Computed values

Solute Ni atoms in orthorhombic MoN (molybdenum mononitride) (space group Pnma, orthorhombic) (chemical potentials bounded by the elemental phases or spontaneous vacancy formation, competing compounds not considered) was studied in optB86b-vdW on r²SCAN geometries (remark: the same calculation in r2SCAN missed its lab check; the perfect host can distort, which makes this less sure; this route is in doubt), where its Q (V_Mo mechanism, equilibrium, Mo-rich, from the most stable site) equals 3.16 eV and its equilibrium activation energy for diffusion by the Mo vacancy mechanism, relative to its most stable site (N-rich limit) equals 2.08 eV. Dissolved Ta in MoSi2 (space group I4/mmm) (rich limits set by the pure elements or spontaneous vacancies, ignoring other compounds) was studied in RPBE on r²SCAN geometries (remark: the same calculation in r2SCAN missed its lab check; may not be converged with the cell's size; this route is in doubt), where its Q (V_Mo mechanism, equilibrium, Mo-rich, from the most stable site) equals 9.43 eV and its equilibrium activation energy for diffusion by the Mo vacancy mechanism, relative to its most stable site (Si-rich limit) equals 8.05 eV.